At the PBEsol on HSE06 geometries level, the Va_N–Hᵢ complex in cubic BN (charge +1, spin 1/2, about C3v symmetry, nucleus: B with 3 N at 1.49 to 1.51 Å, 1.98 Å from the atom with the most spin, mean of 3 alike) shows an isotropic ¹¹B hyperfine coupling a of 38.2 MHz, an axial ¹¹B hyperfine coupling b (A∥ = a + 2b) of 11.6 MHz, a quadrupole coupling eQVzz/h of ¹¹B of 2.59 MHz and a net spin on the atom (in its Voronoi cell) of 0.146 electrons.